Calculated properties

compound  system  method  remark  result
thermal MoSi₂ ALD on Si-terminated hexagonal MoSi₂(101̄1) using a Mo(C₆H₆)₂/SiH₃N(CH₃)₂ pulse sequence  doses: 10 Pa for 2 s then 100 Pa for 10 s, with 5 s purges  a mean-field microkinetic model on optB88-vdW//rev-vdW-DF2 (worse than guessing on published processes)  this model missed its lab check; the model has no sink for the precursor's carbon, so any that stays limits growth; no growth of MoSi2, with solid C favoured; that may be false, as this functional puts deposition too far uphill; not yet steady  net Mo atom uptake per ALD cycle at 300 °C 0.011 atoms/nm²; net Si atom uptake per ALD cycle at 300 °C 0.023 atoms/nm²
Mo thermal ALD on Mo(111) (precursor: Mo(allyl)Cp(CO)2, reactant: H₂O)  doses: 10 Pa for 2 s then 100 Pa for 10 s, with 5 s purges  a mean-field microkinetic model on r2SCAN+rVV10//rev-vdW-DF2 (worse than guessing on published processes)  this model missed its lab check; the precursor already loosens a ligand as it lands; the model has no sink for the precursor's carbon, so any that stays limits growth; saturation is unsure, as dense layers rebuild the surface; no growth of Mo, with solid C favoured; that may be false, as this functional puts deposition too far uphill  net Mo atom uptake per ALD cycle at 100 °C 0.00 atoms/nm²